First-principles data

Within r2SCAN shifted to the HSE06 gap, Ag2SnTeO6 (C2/m) is found to have a b-axis refractive index at 589 nm of 2.43, a principal refractive index at 589 nm (axis inclined 13° to c) of 2.59 and a n(589 nm) at 49° from the a axis of 2.71. Within r2SCAN+U+rVV10 shifted to the HSE06 gap, Cs3TiBr6 (C2/c) is found to have a principal refractive index at 589 nm (axis inclined 35° to c) of 1.76, a n(589 nm) at 35° from the a axis of 1.77 and a b-axis refractive index at 589 nm of 1.78. Cs3HgCl5 (Pnma) was studied in r2SCAN+rVV10 shifted to the HSE06 gap, where its refractive index at 589 nm for light polarized along a equals 1.71, its b-axis refractive index at 589 nm equals 1.76 and its RI at 589 nm (along c) equals 1.73. In the lab, LiNbO3 (R3c) shows a refractive index of 2.21 (at 1550 nm, in the basal plane, telecom C-band). Within r2SCAN shifted to the HSE06 gap, LiNbO3 (C2/c, monoclinic) is found to have a principal refractive index at 589 nm (axis inclined 14° to c) of 1.94, a b-axis refractive index at 589 nm of 2.11 and a n(589 nm) at 11° from the a axis of 2.11. La2N4NaPa (Fmm2, orthorhombic) was studied in r2SCAN shifted to the HSE06 gap, where its refractive index at 589 nm for light polarized along a equals 2.85, its b-axis refractive index at 589 nm equals 2.96 and its RI at 589 nm (along c) equals 2.86. Within r2SCAN+rVV10 shifted to the HSE06 gap, Cl8Li2PbTh (P-1, triclinic) is found to have a refractive index at 589 nm in a direction 32° from the b axis of 1.78, a n(589 nm) at 43° from the a axis of 1.86 and a principal refractive index at 589 nm (axis inclined 24° to c) of 1.87. CeCrF8Na2 (P-1, triclinic) was studied in r2SCAN+U shifted to the HSE06 gap, where its n(589 nm) at 23° from the a axis equals 1.46, its principal refractive index at 589 nm (axis inclined 9° to c) equals 1.49 and its refractive index at 589 nm in a direction 29° from the b axis equals 1.52. Within r2SCAN+rVV10 shifted to the HSE06 gap, CdCl6KNd (P-31c, trigonal) is found to have a refractive index for 589 nm light polarised normal to the c axis of 1.73 and a RI at 589 nm (along c) of 1.71. AgUF6 (P42/mcm) was studied in r2SCAN+U shifted to the HSE06 gap, where its refractive index for 589 nm light polarised normal to the c axis equals 1.73 and its RI at 589 nm (along c) equals 1.69. Within r2SCAN shifted to the HSE06 gap, α-NaFeO2-type SrHfN2 (R-3m) is found to have a refractive index for 589 nm light polarised normal to the c axis of 3.40 and a RI at 589 nm (along c) of 3.29. Within r2SCAN+rVV10 shifted to the HSE06 gap, GdScS2I2 (Pmm2) is found to have a refractive index at 589 nm for light polarized along a of 2.50, a b-axis refractive index at 589 nm of 2.41 and a RI at 589 nm (along c) of 2.35. Br6Li4Sr (Cmcm, orthorhombic) was studied in r2SCAN shifted to the HSE06 gap, where its refractive index at 589 nm for light polarized along a equals 1.85, its b-axis refractive index at 589 nm equals 1.84 and its RI at 589 nm (along c) equals 1.84. Within r2SCAN shifted to the HSE06 gap, CsN2O8V (P2_12_12_1, orthorhombic) is found to have a refractive index at 589 nm for light polarized along a of 1.73, a b-axis refractive index at 589 nm of 1.79 and a RI at 589 nm (along c) of 1.79. MnNaO8S2 (P-1, triclinic) was studied in r2SCAN+U shifted to the HSE06 gap, where its principal refractive index at 589 nm (axis inclined 39° to c) equals 1.65, its n(589 nm) at 30° from the a axis equals 1.83 and its principal refractive index at 589 nm (axis inclined 51° to c) equals 1.87. Within r2SCAN+rVV10 shifted to the HSE06 gap, C26H22O10 (P-1, triclinic) is found to have a refractive index at 589 nm in a direction 53° from the b axis of 1.66, a principal refractive index at 589 nm (axis inclined 40° to c) of 1.77 and a refractive index at 589 nm in a direction 37° from the b axis of 1.89. Within r2SCAN+rVV10 shifted to the HSE06 gap, SnTe2 (I-42d, tetragonal) is found to have a refractive index for 589 nm light polarised normal to the c axis of 4.50 and a RI at 589 nm (along c) of 3.12. Within r2SCAN+U shifted to the HSE06 gap, K3WF8 (Cmc21) is found to have a refractive index at 589 nm for light polarized along a of 1.54, a b-axis refractive index at 589 nm of 1.54 and a RI at 589 nm (along c) of 1.55. K2O2Sn (P2_12_12_1, orthorhombic) was studied in r2SCAN shifted to the HSE06 gap, where its refractive index at 589 nm for light polarized along a equals 1.96, its b-axis refractive index at 589 nm equals 2.08 and its RI at 589 nm (along c) equals 1.96. Within r2SCAN+rVV10 shifted to the HSE06 gap, C4H18B10N2 (C2/c, monoclinic) is found to have a b-axis refractive index at 589 nm of 1.77, a n(589 nm) at 20° from the a axis of 1.79 and a principal refractive index at 589 nm (axis inclined 43° to c) of 2.21. AsCl6HgK (P312, trigonal) was studied in r2SCAN+rVV10 shifted to the HSE06 gap, where its refractive index for 589 nm light polarised normal to the c axis equals 2.05 and its RI at 589 nm (along c) equals 2.00. Within r2SCAN+U shifted to the HSE06 gap, II-FeNaO7P2 is found to have a n(589 nm) at 7° from the a axis of 1.71, a b-axis refractive index at 589 nm of 1.74 and a refractive index n for 589 nm light polarised almost normal to the a–b plane of 1.76. Within r2SCAN+rVV10 shifted to the HSE06 gap, CdHRb2Sb (P2_1/m, monoclinic) is found to have a n(589 nm) at 29° from the a axis of 2.62, a principal refractive index at 589 nm (axis inclined 11° to c) of 2.78 and a b-axis refractive index at 589 nm of 3.88. Within r2SCAN shifted to the HSE06 gap, Ba4GeN4 (P-1) is found to have a refractive index at 589 nm in a direction 21° from the b axis of 2.81, a principal refractive index at 589 nm (axis inclined 11° to c) of 2.93 and a n(589 nm) at 51° from the a axis of 3.00. Na3Ni(CO3)(PO4) (P21/m) was studied in r2SCAN+U shifted to the HSE06 gap, where its b-axis refractive index at 589 nm equals 1.56, its refractive index at 589 nm for light polarized almost perpendicular to the bc plane equals 1.61 and its principal refractive index at 589 nm (axis inclined 4° to c) equals 1.64. AgF6LaZn (P4_2nm, tetragonal) was studied in r2SCAN shifted to the HSE06 gap, where its refractive index for 589 nm light polarised normal to the c axis equals 1.53 and its RI at 589 nm (along c) equals 1.57. C7H10N2O2 (P-1, triclinic) was studied in r2SCAN+rVV10 shifted to the HSE06 gap, where its refractive index at 589 nm in a direction 57° from the b axis equals 1.55, its refractive index at 589 nm in a direction 42° from the b axis equals 1.69 and its principal refractive index at 589 nm (axis inclined 32° to c) equals 1.76. Within r2SCAN shifted to the HSE06 gap, KRhS3V (P2_1/m, monoclinic) is found to have a refractive index n for 589 nm light polarised almost normal to the a–b plane of 3.45, a b-axis refractive index at 589 nm of 2.39 and a n(589 nm) at 9° from the a axis of 2.93. Within r2SCAN+U shifted to the HSE06 gap, F11Ni6O (Cm, monoclinic) is found to have a b-axis refractive index at 589 nm of 1.57, a n(589 nm) at 43° from the a axis of 1.67 and a principal refractive index at 589 nm (axis inclined 22° to c) of 1.69. InLi4O8Rh3 (R-3m, rhombohedral) was studied in r2SCAN shifted to the HSE06 gap, where its refractive index for 589 nm light polarised normal to the c axis equals 2.41 and its RI at 589 nm (along c) equals 2.18. O8RhTc2 (C2/m, monoclinic) was studied in r2SCAN+rVV10 shifted to the HSE06 gap, where its n(589 nm) at 34° from the a axis equals 2.78, its principal refractive index at 589 nm (axis inclined 34° to c) equals 3.28 and its refractive index at 589 nm in a direction 22° from the b axis equals 4.16. Within r2SCAN+rVV10 shifted to the HSE06 gap, Cs2Se4SrU (P2/m, monoclinic) is found to have a principal refractive index at 589 nm (axis inclined 47° to c) of 2.11, a n(589 nm) at 30° from the a axis of 2.22 and a b-axis refractive index at 589 nm of 2.26. AgBr5LaRb (C2/c, monoclinic) was studied in r2SCAN+rVV10 shifted to the HSE06 gap, where its principal refractive index at 589 nm (axis inclined 30° to c) equals 1.84, its n(589 nm) at 48° from the a axis equals 1.87 and its b-axis refractive index at 589 nm equals 1.88.